Computed values

LaOBiSeS, nanosheet by DFT-PBE -> hole mass (harmonic mean over directions) 0.112 m_e
Ga3P2Sb (I-4m2), neutral gallium on the phosphorus site (Ga_P), 30-atom cell, from the pure elements by PBE+D3 (remark: doubtful: it includes the strain energy of another functional's geometry) -> formation energy 1.80 eV
ordered Sc0.5Al0.5N(11-20) surface (P-6m2), 3.5 Å film by DFT-PBE -> ionization potential 3.64 eV
ReSTe (I-4m2), neutral Te vacancy, 24-atom cell by PBE0 -> calculated gap between filled and empty levels 0.000 eV